When Ag2HgV2O7 (P-42_1m, tetragonal) is calculated with PBE+U, the volume is 17 Å³/atom.